DFT results

When the (100) surface of CrRh (Cmmm) (11.4 Å film) is calculated with r2SCAN+rVV10, the work function Φ is 4.90 eV.